DFT results

Crystal & Space group & Method & Result \\
\hline
Na3Fr2I5 & C2/m & r2SCAN+rVV10 & computed least direct gap 3.93 eV; computed band gap with spin-orbit coupling 3.67 eV; computed least direct gap with spin-orbit coupling 3.67 eV \\
Rh2ZrHfSb2 & R3m & DFT-r2SCAN & electrons per atom (filled shells, Hf 5d) 2.9; band centre from the valence band top (filled shells, Hf 5d) -2.37 eV; electrons per atom (filled shells, Zr 4d) 3.0; band centre from the valence band top (filled shells, Zr 4d) -2.21 eV; electrons per atom (filled shells, Rh 4d) 8.4; band centre from the valence band top (filled shells, Rh 4d) -2.84 eV \\
double perovskite SmBa2SbO6 & - & DFT-r2SCAN & electron density of states mass 0.40 m_e; effective density of conduction states at 300 K 6.3e+18 per cm³; distance to the next conduction band 0.31 eV; hole mass 2.4 m_e; hole density of states mass 7.7 m_e; effective density of valence states at 300 K 5.3e+20 per cm³ \\
FeAgKCl5 & C2/c & r2SCAN+U+rVV10 & electrons per atom (filled shells, K 3p) 6.0; band centre from the valence band top (filled shells, K 3p) -12.93 eV; electrons per atom (filled shells, Ag 4d) 9.8; band centre from the valence band top (filled shells, Ag 4d) -2.14 eV; electrons per atom (filled shells, Fe 3d) 5.8; band centre from the valence band top (filled shells, Fe 3d) -6.77 eV \\
InRhZr & P-62m & DFT-r2SCAN & plasma frequency 2.57 eV; rms Fermi velocity 2.45 ×10⁵ m/s; resistivity times mean free path 21.5 ×10⁻¹⁶ Ω m²; lowest plasma frequency 2.10 eV; highest plasma frequency 3.32 eV; resistivity times mean free path along best axis 15.1 ×10⁻¹⁶ Ω m² \\
C4H5O4NS & P-1 & r2SCAN+rVV10 & elastic constant (C44) 10.4 GPa; elastic constant (C55) 7.2 GPa; elastic constant (C66) 12.3 GPa; elastic constant (C14) 2.5 GPa; elastic constant (C15) 1.2 GPa; elastic constant (C16) 5.4 GPa \\
Bi2Sn2In3 & Immm & r2SCAN+rVV10 & colour CIELAB (L*) 90; colour CIELAB (a*) 0.00; colour CIELAB (b*) -3; colour CIELAB (C*) 3 \\
RhCoV2 & P4/mmm & DFT-r2SCAN & permittivity at 633 nm (ε1) 0.88; permittivity at 633 nm (ε2) 34 \\
TlSbBr4 & C2/c & r2SCAN+rVV10 shifted to the HSE06 gap & refractive index at long wavelengths 2.24; electronic permittivity 5.02; refractive index at 589 nm 2.38; birefringence at long wavelengths 0.217; birefringence at 589 nm 0.284; Abbe number 12 \\
PdMg11Ca & C2/m & DFT-r2SCAN & elastic constant (C44) 35.3 GPa; elastic constant (C55) 21.9 GPa; elastic constant (C66) 14.9 GPa; elastic constant (C15) 3.0 GPa; elastic constant (C25) -4.8 GPa; elastic constant (C35) -1.4 GPa \\
YZr2Rh & P4mm & DFT-r2SCAN & volume 22.2 Å³ per atom \\
Al2Pt & Pnma & DFT-r2SCAN & mean Bader charge (Pt) -3.86 e; mean Bader charge (Al) 1.93 e \\
UTl2I4Br2 & C2/m & r2SCAN+U & mean Bader charge (Tl) 0.70 e; mean Bader charge (U) 2.10 e; mean Bader charge (I) -0.57 e; mean Bader charge (Br) -0.61 e \\
Nb2KPS10 & Pca2_1 & r2SCAN+rVV10 & mean electron effective mass 5.00 electron masses \\
Mo7W & R-3m & DFT-r2SCAN & unscreened plasma energy of free electrons 7.68 eV; lowest plasmon 11.08 eV; sunlight absorbed by an opaque piece 34 %; daylight through a 10 nm film 14 %; width of hyperbolic range 0.00 eV; mean interband ε2 from 800 to 2500 nm 19 \\
Y3Ni2B2N3 & I4/mmm & DFT-r2SCAN & colour CIELAB (L*) 61; colour CIELAB (a*) 0.00; colour CIELAB (b*) 2; colour CIELAB (C*) 2 \\
Sc6SbAs3P2 & C2/m & DFT-r2SCAN & elastic constant (C11) 192 GPa; elastic constant (C12) 37.5 GPa; elastic constant (C13) 40.6 GPa; elastic constant (C22) 162 GPa; elastic constant (C23) 71.1 GPa; elastic constant (C33) 160 GPa \\
Zn2AuSc & F-43m & DFT-r2SCAN & colour CIELAB (L*) 75; colour CIELAB (a*) 9; colour CIELAB (b*) 5; colour CIELAB (C*) 10 \\
PdRh6Mo5 & Immm & DFT-r2SCAN & volume 14.4 Å³ per atom \\
MgCo3P2 & C2/m & DFT-r2SCAN & states at the Fermi level per eV per atom of its element (Co 3d) 0.66; states at the Fermi level per eV per atom of its element (P 3p) 0.18 \\
C13H10BrClN2PdS & P-1 & r2SCAN+rVV10 shifted to the HSE06 gap & refractive index at 589 nm (at 25° from a) 1.72; refractive index at 589 nm (at 23° from b) 2.33; refractive index at 589 nm (at 40° from c) 3.06 \\
TaFeIrZn & F-43m & DFT-r2SCAN & nearest neighbours (Fe–Zn) 2.65 Å; nearest neighbours (Ta–Fe) 2.65 Å; nearest neighbours (Ta–Ir) 2.65 Å \\
GaV4Nb & Cmmm & DFT-r2SCAN & net magnetic moment 0.00 μB per atom \\
Li2FeVP2O10H2 & P-1 & r2SCAN+U & field gradient Vzz (Li) 0.119 ×10²¹ V/m²; field gradient's asymmetry (Li) 0.92; quadrupole coupling size (Li) 0.115 MHz; highest NQR line (Li) 0.065 MHz; field gradient Vzz (Fe) 2.45 ×10²¹ V/m²; field gradient's asymmetry (Fe) 0.62 \\